When BiAuCu2 (F-43m, #216) is calculated with revPBE (remark: doubtful: the k-mesh, or the interpolation on it, may be too coarse), the density of states within about 0.2 eV of the Fermi level is 0.465 states/eV per atom and the mean Fermi velocity is 7.248 10⁵ m/s. When AlCuCoRh (F-43m, #216) is calculated with MACE-MPA-0 (machine-learned potential), the energy of formation is -0.34 eV/atom.